Computed values

gaseous AlEtCl (name: chloro(ethyl)aluminium) was studied in PBE0-D3(BJ)//ωB97X-D3(BJ), where its adiabatic ionization energy equals 6.91 eV.